Simulation summary

| Formula | Symmetry | System | Theory | Electron work function [eV] |
|---|---|---|---|---|
| hexagonal Zr₅Sn₃C(112̄0) | P6₃/mcm | - | r²SCAN+rVV10 | 4.5 |
| tetragonal W₂B(103) | I4/mcm | - | r²SCAN | 4.7 |
| hexagonal BaPd₂Au₃(303̄1) | P6/mmm | - | r²SCAN | 3.9 |
| tetragonal La₂GeS(105) | I4₁/amd | - | r²SCAN+rVV10 | 3.0 |
| orthorhombic Ti₅VRh₆(112) | Immm | - | r²SCAN | 4.1 |
| monoclinic NiP₂(100) | C2/c | without spin polarization | r²SCAN | 5.0 |
| orthorhombic SrPdIn(101) | Pnma | - | r²SCAN+rVV10 | 2.8 |
| cubic TiAl₃(221) | - | - | r²SCAN+rVV10 | 4.3 |